According to r2SCAN meta-GGA, Mn2AgAuCu2Al2 (P-4m2) (remark: doubtful: it includes the strain energy of another functional's geometry) has a ΔE_mix vs. F4̄3m MnAuCuAl and F4̄3m MnAgCuAl of 1.861 meV/atom.